| Formula | Space group | System | Method | Theoretical band gap [eV] |
|---|---|---|---|---|
| CH4P2S | P21212 | at 0.5 GPa | rev-vdW-DF2 | 1.04 |